Computed values

initially bare β-Si3N4(10-10), after replacing 1.5 N per nm² by 3 Cl each, 1.32 nm² cell by r2SCAN+rVV10 (remark: a rebuilt layer, which a real surface needn't reach) -> E_vac(modified) − E_vac(unmodified), each relative to the potential deep in the slab -0.08 eV
amorphous InGaZnO₄ quenched at 3 K/ps, In atom (with a share of the trapped electrons; neighbours O at 2.09, 2.20, 2.37 and 2.59 Å; nearest metal Ga at 2.75 Å; 2.71 Å from the defect) at interstitial H (charge -1; as a hydroxyl; nearest metals Zn at 2.2 Å, In at 2.6 Å, Ga at 2.6 Å, In at 2.7 Å and In at 2.8 Å) by LAK on r2SCAN geometries (remark: such values missed their lab check, which had only other elements; a learned potential made the glass; metals trap two of the electrons, and in HSE06 such forms are almost never as stable as charge +1; includes a lasting rearrangement of the glass) -> QCC C_Q for In-115 -431 MHz, quadrupolar asymmetry parameter ηQ 0.73
ion-pair production in the gas phase (e + IrF₂Cl → IrFCl⁺ + F⁻ + e) by B2GP-PLYP-D3(BJ)//ωB97X-D3(BJ) (remark: not checked against measurements) -> thermodynamic threshold energy at 0 K 10.07 eV
Si_ad on the (111) face of Ir, 1.7 Si/nm², most stable site by rev-vdW-DF2 (remark: this method missed its lab check on pure metals) -> adsorption energy (Si taken from solid Si, negative if exothermic) -1.36 eV
otherwise H-covered Ge(110), reaction SiH3* + H* → SiH2* + H2(g) (elimination from an adsorbed fragment; the group's H leaves with the other site's H) at two bonded surface atoms (Ge-SiH3 and Ge-H), 1.36 nm² cell by rev-vdW-DF2//r2SCAN+rVV10 (remark: not checked against measurements) -> activation energy 1.86 eV
7-layer stack of H-MoTe2 in AbA BcB CaC AbA BcB CaC AbA stacking, sites labeled bottom to top, uppercase for anions and lowercase for cations by LDA (remark: not checked against measurements) -> VBM energy with the top-side vacuum level set to zero -5.076 eV, conduction band minimum relative to the top vacuum level -4.533 eV
Ru(0001) with a quarter monolayer of atomic oxygen adsorbed at hcp hollows in a (2×2) arrangement, O atom (bonded to Ru, and to 3 Ru of the surface; one of 2 alike) of intact adsorbed RuO4, adsorbate coverage of 0.99 per nm² by PBEsol ΔSCF on r2SCAN+rVV10 geometries (remark: its lab check passed, but had no case like this; partly dissociated, with a bond stretched by over 18%; at best metastable, as a reacted form is lower) -> O 1s XPS peak position on a Fermi-referenced binding-energy scale calibrated with one measured line 530.68 eV
Cu (Fm3̄m), DFT-r2SCAN optimised crystal structure by r2SCAN + Boltzmann transport with a constant mean free path (remark: this method missed its lab check) -> normal Hall coefficient at 295 K (low field, negative for n-type conduction) -0.357 ×10⁻¹⁰ m³/C
gas-phase reaction Pd(iPrCp)2 → Pd(iPrCp) + iPrCp by PBE0-D3(BJ) (remark: a ground state's spin is unsure) -> shortest Pd-C bond length to the leaving ligand in the reactant 2.348 angstrom, max. Pd-C bond length, leaving ligand in reactant 2.377 angstrom, Σ(Wiberg-Mayer bond orders) to the leaving ligand 0.89, Bader fragment charge of the leaving ligand before dissociation -0.25 e, unrelaxed electronic dissociation energy 289 kJ/mol
Ba3Al5 (P63/mmc), r2SCAN structure by HSE06 + Boltzmann transport with a constant mean free path (remark: the same calculation in r2SCAN missed its lab check; the mean Hall coefficient's sign depends on the scattering that is assumed) -> low-field ordinary Hall constant at 295 K for a field applied along the a direction (positive if hole-like) 6.62 ×10⁻¹⁰ m³/C, ordinary weak-field Hall coefficient at 295 K with the field along the c axis (negative for electron-like carriers) 1.11 ×10⁻¹⁰ m³/C, ordinary Hall coefficient R0 in the weak-field limit at 295 K, averaged over directions (negative for electron-like carriers) 4.78 ×10⁻¹⁰ m³/C
isolated neutral He–Rb atom pair, pair potential normalized to the Coulomb repulsion of the bare nuclei, lowest electronic state obtained by scalar-relativistic r2SCAN (remark: not checked against measurements) -> screening function at an interatomic distance of 0.07 Å 0.585, screening function at an interatomic distance of 0.1 Å 0.490, screening function at an interatomic distance of 0.125 Å 0.426, screening function at an interatomic distance of 0.15 Å 0.371, screening function at an interatomic distance of 0.2 Å 0.285, screening function at an interatomic distance of 0.25 Å 0.226
adsorbate-free Mo (110) facet, In atom (in CH3In; bonded to C, and to 4 Mo of the surface) of reacted InMe3 (split into CH3In (on Mo) and 2 × CH3 (on Mo)), adsorbate coverage of 0.89 per nm² by RPBE ΔSCF on r2SCAN+rVV10 geometries (remark: not checked against measurements; other products may be lower) -> core-level In 3d5/2 binding-energy shift (relative to In bonded to 3 C in gaseous InMe3, after adding the adsorbate-free surface's work function) -2.45 eV
fully H-covered Si(111) surface (one terminal H per first-layer Si), gain peak (mostly the Si-H stretch of SiH bonded to three Si; the lower in wavenumber of 2 such) in the infrared difference spectrum (after less before, reacting groups only, field normal to the surface, 20 cm-1 line width) of the step Si-H* + Hf(NEtMe)4 → Si-Hf(NEtMe)3* + HNEtMe, A_cell = 1.2 nm² by r2SCAN+rVV10 (remark: the product may have lower forms) -> harmonic wavenumber 2118 cm-1
ZrO₂:Gd,Ta (3.12 and 3.12 cat%, respectively) in the monoclinic P21/c phase, stress-free, Zr₃₀GdTaO₆₄ SQS supercell, one configuration by PBEsol (remark: not checked against measurements) -> ε∞ (mean) 5.31
the gas-phase reaction SnCl2(OiPr)2 → SnCl2(OiPr) + OiPr by r2SCAN-D4//PBE0-D3(BJ) (remark: not checked against measurements) -> ΔH_diss(298 K) of the bond 283.8 kJ/mol
polar Pca2₁ phase of HfO₂ with 3.12 cat.% Ba and 6.25 cat.% Nb, fully relaxed, one Hf₂₉Nb₂BaO₆₄ special quasirandom structure (SQS), single-domain, x_1 along the long axis and x_3 along P, with P referenced to fluorite by LDA (remark: not checked against measurements) -> e33 -1.58 C/m², e31 -1.52 C/m², e32 -1.46 C/m², e15 -0.14 C/m², e24 0.81 C/m²
LuPd₂Si₂ (I4/mmm) by r2SCAN + Boltzmann transport (remark: this method missed its lab check) -> λa at 295 K, electron mean free path from (ρλ)_a/ρph,a 6.49 nm, electron mean free path λ along c at 295 K, from the ρλ product and the phonon-limited resistivity 7.99 nm, a-axis electron mean free path at 295 K (current-weighted average) 7.50 nm, λe along c (current-weighted, T = 295 K) 8.61 nm
first intermediate in the aqueous cleavage of the Si-O bond of Si(OSi(OH)3)2(OH)-OSi(OH)3 (a cluster model of SiO2) by acid hydrolysis with H3O⁺, 3 further explicit waters, etchant at 1 mol/L, associative path; at this point: adduct by B3LYP-D4/C-PCM -> d(Si–O) for the bond to the leaving group 1.758 angstrom
amorphous gallium-zinc oxide (1:1 Ga:Zn), O atom (bonded to 2 Ga and 2 Zn; 2.71 Å from the defect) at interstitial H (charge -1; as H on metal; nearest metals Zn at 1.6 Å, Ga at 2.2 Å, Ga at 2.4 Å, Ga at 2.9 Å and Ga at 3.0 Å) by r²SCAN (remark: such values missed their lab check; a learned potential made the glass; usually not the lowest form at this charge) -> electric quadrupole coupling constant C_Q of the O-17 nucleus 2.67 MHz, quadrupolar asymmetry parameter ηQ 0.24
bare Co(0001), tricarbonyl(trimethylenemethane)ruthenium adsorbed on a full inhibitor layer of (dimethylamino)trimethylsilane (bound by SiMe3(NMe2) → SiC5H14N* + ½ H2; 2.0 per nm²), less one molecule per cell,, 1.47 nm² cell by r2SCAN+rVV10 (remark: not checked against measurements) -> energy of molecular adsorption, with negative values meaning bound -3.13 eV
non-crystalline In–Ga–Zn oxide with [In]:[Ga]:[Zn] = 4:2:3, O atom (bonded to 2 In, 1 Ga and 1 Zn; to 2 In and 1 Zn without the defect; 3.60 Å from the defect) at interstitial H (charge -1; as a hydroxyl; nearest metals In at 2.3 Å, In at 2.5 Å, Zn at 2.5 Å, In at 2.6 Å and In at 2.8 Å) by HSE06 on r2SCAN geometries (remark: such values missed their lab check; a learned potential made the glass; metals trap two of the electrons, and in HSE06 such forms are almost never as stable as charge +1) -> electric quadrupole coupling constant C_Q of the O-17 nucleus 2.12 MHz
monoclinic Ga₂O₃, (C_O + V_O) complex, charge +1, spin 1/2, on the O site with 3 Ga at a mean 1.91 Å and the O site with 4 Ga at a mean 2.01 Å, about Cs symmetry, nucleus: Ga with 4 O at 1.88 to 2.17 Å and 1 C at 1.91 Å, 1.91 Å from the atom with the most spin, mean of 2 alike by HSE06 (remark: this charge is never the stable one; the isotropic part lacks core polarization) -> ⁶⁹Ga isotropic hyperfine coupling -203 MHz, anisotropic part (A∥ − a_iso)/2 of the ⁶⁹Ga hyperfine interaction 4.05 MHz
RuSi (Pm3̄m), (100) facet, outer planes as cut: Ru/Si/Ru/Si at depths of 0.0/1.5/2.9/4.4 Å by RPBE//rev-vdW-DF2 (remark: not checked against measurements) -> work function 4.16 eV
gaseous Ru(CO)2(PH3)⁺, doublet, cation of: dicarbonyl(phosphine)ruthenium by ωB97X-D3(BJ) -> shortest Ru–C bond length (central atom to ligand) 1.843 angstrom, longest Ru(center)–C(ligand) distance 1.979 angstrom, interatomic distance d(Ru-P) 2.389 angstrom, ∠C–Ru–C 90 deg, smallest C–Ru–P valence angle 89 deg, maximum C–Ru–P valence angle 179 deg
gaseous SbS, name: antimony monosulfide by ωB97M-V without VV10//ωB97X-D3(BJ) (remark: not checked against measurements) -> static isotropic electronic polarizability α_iso 9.49 Å³
SeF₅⁺ → SeF₄⁺ + F (gas phase) by ωB97M-V//ωB97X-D3(BJ) (remark: not checked against measurements) -> dissociation energy D_0 2.77 eV
Ge-doped antipolar orthorhombic Pbca Hf₀.₅Zr₀.₅O₂ with 6.25% of the cation sites occupied by Ge, in-plane lattice fixed to the polar phase's (001) plane at -2% biaxial strain, most stable orientation of this phase, one Hf₁₅Zr₁₅Ge₂O₆₄ special quasirandom structure by r²SCAN (remark: not checked against measurements) -> relative energy with respect to the ferroelectric Pca2_1 film -4.3 meV per formula unit
In on Ge's site in free-standing monolayer GeS (puckered) by HSE06 (remark: such sites, shapes and spins missed their lab check) -> total magnetic moment (spin only) in charge state +1 0.0 μ_B, distance from In to the nearest S atom, charge state q = +1 2.45 angstrom, Bader net charge on indium in charge state +1 1.35 e, total magnetic moment (spin only) in charge state 0 1 μ_B, distance from In to the nearest S atom, charge state q = 0 2.57 angstrom, Bader net charge on indium in charge state 0 0.98 e
gaseous SiI(NMe2)3⁻, doublet, anion of: tris(dimethylamino)iodosilane by ωB97X-D3(BJ) (remark: the ion is at best metastable) -> maximum Hirshfeld spin population on a single dimethylamido ligand 0.12
zinc blende AlN with Mg on 16.7% of the cation sites and Hf on 16.7% of the cation sites, stress-free, one quasi-random Al32Mg8Hf8N48 cell by PBEsol (remark: not checked against measurements) -> ΔE vs. wurtzite (B4) 53.9 meV per formula unit
the gas-phase dissociation Rh(MeCp)(CO)2⁺ → Rh(CO)2 + MeCp⁺ by ωB97M-V//ωB97X-D3(BJ) (remark: not checked against measurements; a ground state's spin is unsure) -> dissociation energy D_0 4.59 eV
Al₂O₃(0001) (α phase, bare surface), band of the antisymmetric Si-C stretch of CH3 bonded to Si (mixed with the rock of CH3 bonded to Si; one mode per cell) at the reacting site after the step SiMe3(NMe2) → SiMe3* + NMe2*, A_cell = 1.4 nm² by PBEsol (remark: not checked against measurements; the product may have lower forms; rough, from few k-points) -> total in-plane IR intensity per cell (both components added) 25 km/mol